Computed values

crystal & symmetry & method & result \\
\hline
monoclinic AgCaF$_6$ & C2/m & r²SCAN shifted to the HSE06 gap & calculated onset above band gap 0.09 eV; onset of direct absorption at 10 per μm 2.25 eV; efficiency of an ideal solar cell 0.5 μm thick by direct absorption 18.4 % \\
orthorhombic ordered Nb$_3$In$_{0.25}$Al$_{0.75}$ & Pmmm & r2SCAN meta-GGA & mean Bader basin volume (Nb) 18.1 Å³; mean Bader basin volume (In) 20.9 Å³; mean Bader basin volume (Al) 15.2 Å³ \\
orthorhombic ZnCsO & Immm & r²SCAN+rVV10 & hole mass (along a) 0.40 m_e; hole mass (along b) 2.8 m_e \\
orthorhombic InNi$_4$Sb & Cmcm & r2SCAN meta-GGA & states at Fermi level with spin-orbit coupling 0.54 per eV per atom \\